DFT results

r²SCAN+D3(BJ)-ATM run on NaAg3ZrSe4 (space group P-43m, #215), ε_biax = +1% in the (111) plane finished: calculated smallest valence-to-conduction band gap at the same k-point = 1.983 eV